DFT results

PBE+D3(BJ) predicts that Sn2SSe2Te (P3m1) has a density of states N(E) averaged over approximately E_F ± 0.2 eV of 0.474 states/eV per atom. Tersoff (force field) gives rhombohedral ordered Ge0.75Si0.25 (R3m) (-2.4% biaxial strain in the (11-20) plane) an E_strain of 15.26 meV atom⁻¹ and a direction-averaged in-plane stress σ_ip (positive for tension) of -4.823 GPa. PBEsol predicts that Na3PS4 (I-43m) has a Hill-averaged Poisson ratio of 0.416. MACE-MPA-0 (machine-learned potential) gives orthorhombic Nb2WRuO8 (Pmmm) (remark: doubtful: it relaxed to a cell whose proportions differ from the given one's by over 8%) an atomic volume of 12.0 Å³ per atom. PBE gives monoclinic ordered Hf0.5Ti0.5O2 (Pc) (+2.4% uniaxial strain along [010]) a length of lattice vector a of 4.953 Å, a lattice constant b of 5.104 Å, a cell parameter along the c axis of 5.318 Å, a ρ of 7.235 g/cc, a mean nearest-neighbour distance of 1.930 Å and a d_min(O–first shell) of 1.848 Å. As measured, unstrained Hf0.5Ti0.5O2 (Pbcn) has a density of 7.21 g/cm³. LDA predicts that CsLiClI (R3m) has an electron effective mass m* of 0.40 m₀. PBE+D3(BJ) predicts that CdI2-type SnSe2 has a Voigt–Reuss–Hill shear modulus of 19.59 GPa, an aggregate Young's modulus Y (VRH) of 49.36 GPa, a single-crystal elastic constant C11 of 102.8 GPa, a single-crystal elastic constant C12 of 28.32 GPa and a single-crystal elastic constant C13 of 17.87 GPa. EAM (force field) predicts that tetragonal FeCoPtNi (P4mm) (remark: without LO-TO splitting) has a maximum zone-center phonon frequency (no LO-TO splitting) of 292 cm^-1. PBE+D3 predicts that rhombohedral ordered AlTe0.5Se0.5 (R3m) has an atomic volume of 28.6 Å³ per atom. PBEsol predicts that tetragonal ordered Ge0.25Si0.75 (P-4m2) (+3% biaxial strain in the (100) plane, other dimensions held) has a lowest q = 0 optical phonon frequency ν_opt (minus sign if imaginary) of 125.3 cm^-1. MS2 predicts that trigonal MgZn2Se3 (P3m1) (remark: doubtful: it includes the strain energy of another functional's geometry) has a formation energy of -0.87 eV/atom. PBE+U predicts that EuAu3AlGe6 (R-3c) has a magnetization M of 0.65 μB/atom.